Simulation summary

compound, space group, system, method, remark, result
BaAl2Te4, #125, "(100)-oriented surface, 12.7 Å thick film", r²SCAN, -, E_surf 0.2 J m-2
MgV2O6, #12, "arsenic substituting for oxygen (2-fold site), on 1 of 36 sublattice sites", N12, -, M_tot per cell 1 μ_B; highest spin moment of any atom 0.278 μ_B
HfS2Cl2, -, "Te substituting for Cl in a sheet, 1 in 12", GGA-PBEsol, doubtful, calculated widest DOS gap near the Fermi level E_F 1.050 eV
Nb5Ir4Zn, P4/mmm, "neutral Nb vacancy (site 1 of 3), 40-atom cell", r²SCAN, -, mean radial shift ⟨Δr⟩ of the defect's first neighbours (negative if inward) -0.091 Å; maximum atomic displacement in the host lattice 0.203 Å